Computed values

Calculations on ordered Ge<sub>2.5</sub>Si<sub>2.5</sub>C (Cm) (+2.4% axial strain along [010] at fixed cross-section) with r2SCAN yield a density of states within about 0.4 eV of the Fermi level of 0.099 states/eV per atom, an energy relative to the unstrained cell of 5.203 meV/atom and a uniaxial stress, positive in tension of 4.031 GPa.